Compound  Symmetry  Theory  a [Å]  Lattice parameter b [Å]  Lattice constant c [Å]
UOs2Si2  Fmmm  PBEsol  5.809  5.822  9.527